Calculated properties

Q: What does PET-OMat-S+D3(BJ) (machine-learned potential) give for monoclinic Hf3ZrSe8 (space group C2/m, #12) (-1% biaxial strain parallel to (100))?
A: The energy difference ΔE with respect to the unstrained lattice is 2.188 meV per atom and the avg. in-plane stress (+ = tension) is -1.437 GPa.

Task: estimate the PET-OMat-S (machine-learned potential) result for trigonal GaAl5P3As3 (space group P3m1, #156) (ε_biax = +2% in the (0001) plane, all other strains zero).
Answer: energy difference ΔE with respect to the unstrained lattice 9.607 meV per atom and avg. in-plane stress (+ = tension) 3.327 GPa

Task: estimate the PBE+rVV10L result for orthorhombic InGaTe2 (space group I222, #23) (+1.6% biaxial strain parallel to (001)).
Answer: energy difference ΔE with respect to the unstrained lattice 2.410 meV per atom and avg. in-plane stress (+ = tension) 0.813 GPa

Task: estimate the PET-OMat-S (machine-learned potential) result for orthorhombic Ru3Ir5 (space group Amm2, #38) (ε_biax = +2.4% in the (001) plane, all other strains zero).
Answer: energy difference ΔE with respect to the unstrained lattice 36.22 meV per atom and avg. in-plane stress (+ = tension) 15.97 GPa

Q: What does MACE-MPA-0 (machine-learned potential) give for trigonal KPtS6I (space group P312, #149) (-0.75% biaxial strain parallel to (10-10))?
A: The energy difference ΔE with respect to the unstrained lattice is 0.291 meV per atom and the avg. in-plane stress (+ = tension) is -0.203 GPa.

Task: estimate the PET-OMat-S (machine-learned potential) result for Ba6In5N (space group R-3c) (-1.2% biaxial strain in the (11-20) plane).
Answer: energy difference ΔE with respect to the unstrained lattice 1.476 meV per atom and avg. in-plane stress (+ = tension) -0.550 GPa

Q: What does SevenNet-l3i5 (machine-learned potential) give for tetragonal HfNbO4 (space group P-4m2, #115) ([110] axis strained uniaxially by -1.2%)?
A: The energy difference ΔE with respect to the unstrained lattice is 1.565 meV per atom and the axial stress under uniaxial loading (tensile positive) is -3.539 GPa.

Task: estimate the MACE-MPA-0 (machine-learned potential) result for LuYNi2In (space group Amm2) (+3% biaxial strain in the (100) plane, other dimensions held).
Answer: energy difference ΔE with respect to the unstrained lattice 18.89 meV per atom and avg. in-plane stress (+ = tension) 4.613 GPa

Task: estimate the PET-OMat-S (machine-learned potential) result for orthorhombic In3AlNSb3 (space group Pmm2, #25) (-0.5% biaxial strain parallel to (001)).
Answer: energy difference ΔE with respect to the unstrained lattice 0.278 meV per atom and avg. in-plane stress (+ = tension) -0.309 GPa

Task: estimate the GGA-PBE result for KSrCO3F (space group P-6m2) (-2% biaxial strain in the (0001) plane).
Answer: energy difference ΔE with respect to the unstrained lattice 5.459 meV per atom and avg. in-plane stress (+ = tension) -2.432 GPa

Q: What does PET-MAD-S 1.6 (machine-learned potential) give for an atomically thin sheet of WSSe (+1.6% in-plane biaxial strain)?
A: The energy difference ΔE with respect to the unstrained lattice is 8.149 meV per atom and the average in-plane stress (tensile positive) is 2.617 N/m.

Q: What does Stillinger-Weber (force field) give for trigonal CdZnSe2 (space group P3m1, #156) ([1-100] axis strained uniaxially by -1%)?
A: The energy difference ΔE with respect to the unstrained lattice is 0.708 meV per atom and the axial stress under uniaxial loading (tensile positive) is -0.900 GPa.